Simulation summary

Crystal  Case  Functional  Remark  Forward barrier from the adsorbed state [eV]  ΔETS vs. isolated reactants [eV]  Reverse activation energy [eV]  Overall energy barrier (largest rise from any state to a later one) [eV]
(0001) face of beta-Si3N4 bearing 6.0 fluorine atoms and 6.0 NH groups per square nanometer  etch step (*N)2(*NH)SiF + COF2(g) → (*N)2SiF2 + *NH(COF) (COF2 breaking the Si-N back bond (to *NH)), 1.50 nm² supercell  rev-vdW-DF2//r2SCAN+rVV10  r2SCAN+rVV10 missed its lab check on barriers  2.48  2.20  0.54  2.48
Si0.5Ge0.5(100)-(2×1):H (one H per dimer atom)  etch step Cl2(g) → Cl (on the site's neighbour Ge) + Cl (on the site's own Si), with the surface's Si-Ge parted (the first reaction of Cl2 near the Si-Si back bond of (*Ge)(*GeH)(*Si)SiH), at a site with one Si that starts bonded to H at 1.49, Si at 2.36, Ge at 2.40 and Ge at 2.45 Å, 1.22 nm² cell  r2SCAN+rVV10  this method missed its lab check on barriers; another bond may react more easily; one random arrangement of the alloy  0.32  0.05  3.32  0.32